Calculated properties

With r2SCAN, we obtain for LiCaNiH6 [F-43m] a shear modulus of 24 GPa and a Young's modulus of 62 GPa. Calculations on CoFe2O4 (cobalt iron oxide) [Imma, No. 74] with r2SCAN+U yield a shear modulus of 72 GPa and a Young's modulus of 192 GPa. Calculations on La3Th3Si4 [Amm2] with r2SCAN yield a shear modulus of 42 GPa and a Young's modulus of 107 GPa. With r2SCAN+U+rVV10, we obtain for Ra2Cu2O5 (radium copper oxide) [Pna2_1, No. 33] a shear modulus of 19 GPa and a Young's modulus of 50 GPa.